DFT results

HSE06 gives Zn substituting for vanadium in magnesium metavanadate (C2/m, no. 12) (1/6 substitution) a calculated HOMO-LUMO gap of 1.358 eV. HSEsol predicts that the (101) surface plane of Mo4VGeSi2 (I4/mcm, no. 140) (slab thickness = 6.5 Å) (remark: doubtful: it includes the strain energy of another functional's geometry) has a specific surface energy of 2.56 J m⁻². HSE06 predicts that Sn substituting for Zr in reidite (ZrSiO4) (I41/a) (1 in 8) has a calculated largest gap near E_F of 5.149 eV and a calculated HOMO-LUMO gap of 5.149 eV. In experiments on undoped ZrSiO4 (phase not stated), the band gap is 6.5 eV. HSE06 gives a neutral Cu vacancy in CuPtBa (P-6m2, no. 187) (24 atoms/cell) an electronic density of states near the Fermi level (within about 0.4 eV) of 0.297 states/eV per atom. MACE-MPA-0 (machine-learned potential) predicts that In2Pt8CeLa (P-4m2, no. 115) has a mean atomic volume of 19.1 Å3/atom. r²SCAN+rVV10 predicts that the (110) surface plane of Cu5AgNi2 (Pmm2, no. 25) (slab thickness = 8.3 Å) (remark: doubtful: it includes the strain energy of another functional's geometry) has a specific surface energy of 1.83 J m⁻². HSE06 predicts that the (110) surface plane of Pt4CoV5 (P4/mmm, no. 123) (slab thickness = 3.8 Å) (remark: doubtful: it includes the strain energy of another functional's geometry) has a specific surface energy of 2.72 J m⁻². HSE06 predicts that Lu substituting for Pd in PdSe2 (Pa-3) (1 in 8) has an electronic density of states near the Fermi level (within about 0.4 eV) of 0.423 states/eV per atom. r²SCAN gives the (110) surface plane of Pb2SeTe (P2/m, no. 10) (slab thickness = 7.7 Å) a VBM depth below vacuum of 5.06 eV. r²SCAN+D3(BJ) gives silicon ditelluride (C2/c, no. 15) a mean atomic volume of 34.7 Å3/atom. PBEsol predicts that the (110) surface plane of Bi2FeF8 (C2/m, no. 12) (slab thickness = 11.5 Å) has an EA of 3.54 eV. r²SCAN gives the (100) surface plane of Zn2Ni6Pt (C2/m, no. 12) (slab thickness = 7.6 Å) a mean nearest-neighbor separation of 2.424 Å, a distance between the top and bottom atomic planes of the slab of 6.301 Å and a shortest interatomic distance of 2.330 Å. SevenNet-l3i5 (machine-learned potential) gives InAl3Sc8Se4 (R-3m, no. 166) a G_Hill of 30.37 GPa, a modulus of elasticity (Hill average) of 80.33 GPa, an elastic stiffness c11 of 108.4 GPa, an elastic stiffness c12 of 42.19 GPa, an elastic stiffness c13 of 66.83 GPa and an elastic stiffness c33 of 120.5 GPa. r²SCAN predicts that neutral antisite Cr on the Co sublattice in CoCrTi2 (Fm-3m, no. 225) (32 atoms/cell) (remark: doubtful) has an electronic density of states near the Fermi level (within about 0.4 eV) of 0.923 states/eV per atom, a spin polarisation in the vicinity of the Fermi level of -46.03 %, a net magnetic moment of the simulation cell (spin only) of 15.19 Bohr magnetons and a largest local spin magnetic moment μ_spin of 2.226 Bohr magnetons. HSE06 gives the (010) surface of La6PSb5 (C2/m) (6.8 Å film) (remark: doubtful: it includes the strain energy of another functional's geometry) a specific surface energy of 1.03 J m⁻². r²SCAN+rVV10 predicts that P substituting for As (site 1 of 3) in SbAs3Te6 (P21/m, no. 11) (1/12 substitution) (remark: doubtful: it includes the strain energy of another functional's geometry) has a substitution energy of 0.42 eV.